Calculated properties

Q: What does LAK on r2SCAN geometries give for a Zn atom (bonded to 4 O; to 5 O without the defect; 3.23 Å from the defect) at an O vacancy holding one H (charge +1; as H on metal; the missing O was bonded to 1 In, 1 Ga and 2 Zn; nearest metals Ga at 1.9 Å, Zn at 2.0 Å, In at 2.1 Å, Zn at 2.6 Å and Ga at 3.5 Å) in InGaZnO4 (amorphous, quench rate = 270 K/ps) (remark: such values missed their lab check; a learned potential made the glass)?
A: The quadrupole coupling C_Q of ⁶⁷Zn is 25.7 MHz.